First-principles data

At the PBE level, Mg2SiGeO6 (Cm) shows an excess enthalpy over a mechanical mixture of C2/m MgSiO3 and C2/m MgGeO3 of 12.27 meV/atom.